DFT results

With r2SCAN+rVV10, we obtain for the (10-14) face of sodium gadolinium selenide (NaGdSe2) [R-3m] (NaGdSe2 termination above NaGdSe2, from the bulk band edges) a CBM depth below vacuum of 3.10 eV.
Calculations on the (20-1) face of yttrium aluminum selenide (YAlSe3) [Pm] (Se (out of AlSe2) termination above Se and Y, from the bulk band edges) with r2SCAN+rVV10 yield a CBM depth below vacuum of 3.39 eV.
Calculations on InGeSe(0001) [R-3m] (Se termination above In, from the bulk band edges) with r2SCAN+rVV10 yield a CBM depth below vacuum of 4.83 eV.
With r²SCAN, we obtain for the (10-14) face of magnesium tin fluoride (MgSnF6) [R-3] (a half layer of F termination above a half layer of F and MgSnF2, from the bulk band edges) a CBM depth below vacuum of 5.10 eV.